Compound & Space group & Theory & Result \\
\hline
LaY7O12 & C2/c & r²SCAN & density 5.16 g cm⁻³; decomposition energy (negative if stable) 13 meV per atom; atomization energy per atom 7.18 eV atom⁻¹ \\
Ru15CuB24 & P3m1 & r²SCAN & density 8.18 g cm⁻³; decomposition energy (negative if stable) 51 meV per atom; atomization energy per atom 6.46 eV atom⁻¹; total DOS at the Fermi energy 0.19 per eV per atom \\
AlFe₇ & I4/mmm & r²SCAN+rVV10 & density 7.39 g cm⁻³; decomposition energy (negative if stable) 4 meV per atom; atomization energy per atom 4.87 eV atom⁻¹; total DOS at the Fermi energy 0.42 per eV per atom \\
ZrCoIn & P-62m & r²SCAN+rVV10 & density 8.37 g cm⁻³; decomposition energy (negative if stable) 58 meV per atom; atomization energy per atom 4.86 eV atom⁻¹; total DOS at the Fermi energy 0.67 per eV per atom \\
AgScTe2 & P-3m1 & r²SCAN+rVV10 & density 6.48 g cm⁻³; decomposition energy (negative if stable) 4 meV per atom; atomization energy per atom 4.00 eV atom⁻¹ \\
K₆OI₄ & R3̄c & r²SCAN & density 2.96 g cm⁻³; decomposition energy (negative if stable) 7 meV per atom; atomization energy per atom 2.76 eV atom⁻¹ \\
SnZr₈Si₇O₃₂ & I4̄ & r²SCAN & density 5.34 g cm⁻³; decomposition energy (negative if stable) 88 meV per atom; atomization energy per atom 6.85 eV atom⁻¹ \\
Y₂PbTe₄ & P2/m & r²SCAN+rVV10 & density 5.99 g cm⁻³; decomposition energy (negative if stable) 35 meV per atom; atomization energy per atom 4.41 eV atom⁻¹ \\
Lu7Bi8RuO32 & P1 & B3LYP & density 8.75 g cm⁻³ \\
IrYLa₄Sb₂ & Pnma & r²SCAN & density 7.34 g cm⁻³; decomposition energy (negative if stable) -2 meV per atom; atomization energy per atom 5.10 eV atom⁻¹; total DOS at the Fermi energy 0.73 per eV per atom \\
Pd₉Ca₂As₃ & C2/c & r²SCAN & density 8.91 g cm⁻³; decomposition energy (negative if stable) 20 meV per atom; atomization energy per atom 4.18 eV atom⁻¹; total DOS at the Fermi energy 0.49 per eV per atom \\
Cu2GeSe2S & Cc & r²SCAN & density 5.28 g cm⁻³; decomposition energy (negative if stable) 10 meV per atom; atomization energy per atom 3.61 eV atom⁻¹ \\